DFT results

When BiRaKTeO6 in P4/nmm, #129 is calculated with DFT-r2SCAN, the Bader partial charge averaged over K sites is 0.86 e, the Bader partial charge averaged over Ra sites is 1.64 e, the Bader partial charge averaged over Bi sites is 2.07 e, the Bader partial charge averaged over Te sites is 3.37 e and the Bader partial charge averaged over O sites is -1.32 e.
We ran DFT-r2SCAN on Al8CoSc2 in P4/mmm, #123 and found that its Bader partial charge averaged over Sc sites is 1.29 e, its Bader partial charge averaged over Co sites is -4.19 e and its Bader partial charge averaged over Al sites is 0.20 e.
We ran DFT-r2SCAN on Ga3ZnY in C2, #5 and found that its Bader partial charge averaged over Y sites is 1.64 e, its Bader partial charge averaged over Zn sites is -0.17 e and its Bader partial charge averaged over Ga sites is -0.49 e.
When In2AuCu in Amm2, #38 is calculated with DFT-r2SCAN, the Bader partial charge averaged over Cu sites is -0.19 e, the Bader partial charge averaged over Au sites is -0.92 e and the Bader partial charge averaged over In sites is 0.55 e.
We ran r2SCAN+U on NpPb2O5 in Immm, #71 and found that its Bader partial charge averaged over Pb sites is 1.43 e, its Bader partial charge averaged over Np sites is 2.81 e and its Bader partial charge averaged over O sites is -1.13 e.
We ran DFT-r2SCAN on Zn4CoZr5 in P4/mmm, #123 and found that its Bader partial charge averaged over Zr sites is 1.14 e, its Bader partial charge averaged over Co sites is -1.29 e and its Bader partial charge averaged over Zn sites is -1.10 e.
When AgLaSrS3 in Pnma, #62 is calculated with DFT-r2SCAN, the Bader partial charge averaged over Ag sites is 0.24 e, the Bader partial charge averaged over Sr sites is 1.55 e, the Bader partial charge averaged over La sites is 1.93 e and the Bader partial charge averaged over S sites is -1.24 e.
We ran DFT-r2SCAN on NiW3B3 in Cmcm, #63 and found that its Bader partial charge averaged over W sites is 0.88 e, its Bader partial charge averaged over Ni sites is -0.28 e and its Bader partial charge averaged over B sites is -0.79 e.
We ran DFT-r2SCAN on Cu2AgSe3 in Cc, #9 and found that its Bader partial charge averaged over Ag sites is 0.37 e, its Bader partial charge averaged over Cu sites is 0.50 e and its Bader partial charge averaged over Se sites is -0.46 e.
We ran DFT-r2SCAN on Al4Ga2PdCa in P4/mmm, #123 and found that its Bader partial charge averaged over Ca sites is 1.39 e, its Bader partial charge averaged over Pd sites is -3.61 e, its Bader partial charge averaged over Ga sites is -1.87 e and its Bader partial charge averaged over Al sites is 1.49 e.
When MoZrB3 in Cmcm, #63 is calculated with DFT-r2SCAN, the Bader partial charge averaged over Zr sites is 1.68 e, the Bader partial charge averaged over Mo sites is 0.74 e and the Bader partial charge averaged over B sites is -0.81 e.
We ran DFT-r2SCAN on GdCu4Au in F-43m and found that its Bader partial charge averaged over Gd sites is 1.56 e, its Bader partial charge averaged over Cu sites is -0.18 e and its Bader partial charge averaged over Au sites is -0.84 e.
We ran r2SCAN+rVV10 on InAsTe3 in P21/m, #11 and found that its Bader partial charge averaged over In sites is 0.87 e, its Bader partial charge averaged over As sites is 0.20 e and its Bader partial charge averaged over Te sites is -0.36 e.
We ran r2SCAN+rVV10 on Ag3SbSe4 in Pmn21, #31 and found that its Bader partial charge averaged over Ag sites is 0.33 e, its Bader partial charge averaged over Sb sites is 1.16 e and its Bader partial charge averaged over Se sites is -0.54 e.
When Zr3N2S in P63/mmc, #194 is calculated with DFT-r2SCAN, the Bader partial charge averaged over Zr sites is 1.82 e, the Bader partial charge averaged over N sites is -1.97 e and the Bader partial charge averaged over S sites is -1.51 e.
When Hf2ON2 in P1, #1 is calculated with DFT-r2SCAN, the Bader partial charge averaged over Hf sites is 2.51 e, the Bader partial charge averaged over O sites is -1.42 e and the Bader partial charge averaged over N sites is -1.80 e.
When GaAuAgSc in F-43m, #216 is calculated with DFT-r2SCAN, the Bader partial charge averaged over Sc sites is 1.61 e, the Bader partial charge averaged over Ag sites is -0.51 e, the Bader partial charge averaged over Au sites is -1.25 e and the Bader partial charge averaged over Ga sites is 0.15 e.
When CeS2I2 in C2/m, #12 is calculated with r2SCAN+rVV10, the Bader partial charge averaged over Ce sites is 1.85 e, the Bader partial charge averaged over S sites is -0.42 e and the Bader partial charge averaged over I sites is -0.51 e.
When Ga9ZnSc2 in P4/mmm, #123 is calculated with DFT-r2SCAN, the Bader partial charge averaged over Sc sites is 1.42 e, the Bader partial charge averaged over Zn sites is 0.17 e and the Bader partial charge averaged over Ga sites is -0.33 e.
We ran DFT-r2SCAN on AuLaSi in P63/mmc, #194 and found that its Bader partial charge averaged over La sites is 1.66 e, its Bader partial charge averaged over Au sites is -1.28 e and its Bader partial charge averaged over Si sites is -0.38 e.
We ran DFT-r2SCAN on NbCaO2N in Pmc21, #26 and found that its Bader partial charge averaged over Ca sites is 1.59 e, its Bader partial charge averaged over Nb sites is 2.65 e, its Bader partial charge averaged over O sites is -1.34 e and its Bader partial charge averaged over N sites is -1.56 e.
When CaMnC2O6 in R-3, #148 is calculated with r2SCAN+U, the Bader partial charge averaged over Ca sites is 1.67 e, the Bader partial charge averaged over Mn sites is 1.62 e, the Bader partial charge averaged over C sites is 2.37 e and the Bader partial charge averaged over O sites is -1.34 e.
When KNaMgH4 in Cmcm is calculated with DFT-r2SCAN, the Bader partial charge averaged over K sites is 0.77 e, the Bader partial charge averaged over Na sites is 0.87 e, the Bader partial charge averaged over Mg sites is 1.65 e and the Bader partial charge averaged over H sites is -0.82 e.
When ZnCa2Sb2 in Pnma, #62 is calculated with r2SCAN+rVV10, the Bader partial charge averaged over Ca sites is 1.40 e, the Bader partial charge averaged over Zn sites is 0.16 e and the Bader partial charge averaged over Sb sites is -1.48 e.